crystal	symmetry	system	theory	remark	result
Cu2RuSc8	P-1	-	DFT-LDA	-	density of states N(E) averaged over approximately E_F ± 0.4 eV 0.888 states/eV per atom
Cu3AuCa2Ge4	P-4m2	neutral v_Ca, 30 atoms per supercell	r2SCAN meta-GGA	-	density of states N(E) averaged over approximately E_F ± 0.4 eV 0.406 states/eV per atom
AlTa2C MAX phase	-	In_Ta, 1 out of 16	HSE12s	-	density of states N(E) averaged over approximately E_F ± 0.4 eV 0.243 states/eV per atom
Co2CuAl2	R-3m	neutral Cu vacancy, 35-atom cell	r2SCAN meta-GGA	-	density of states N(E) averaged over approximately E_F ± 0.4 eV 0.619 states/eV per atom; spin polarisation of the electronic states near the Fermi level -41.02 %; net spin magnetisation per cell 21.03 Bohr magnetons; maximum site-projected spin moment 1.657 Bohr magnetons
Ga25In2Hf9	I4/mmm	distant dopant pair	HSE06 hybrid DFT	-	density of states N(E) averaged over approximately E_F ± 0.4 eV 0.218 states/eV per atom
RbF2	I4/mmm	-	BEEF-vdW	doubtful: the average over energy may be far from the value at the Fermi level itself, and can even change the other way	density of states N(E) averaged over approximately E_F ± 0.4 eV 0.880 states/eV per atom
AlNiCoTa	F-43m	Zr_Ta, 1 out of 8	rMS-RPBEl	-	density of states N(E) averaged over approximately E_F ± 0.4 eV 0.625 states/eV per atom; spin polarisation of the electronic states near the Fermi level -42.86 %; net spin magnetisation per cell 11.72 Bohr magnetons; maximum site-projected spin moment 1.188 Bohr magnetons
Sc6PAs5	C2/m	Se substituting for As (site 3 of 3), 1 in 20	HSE06 hybrid DFT	-	density of states N(E) averaged over approximately E_F ± 0.4 eV 0.098 states/eV per atom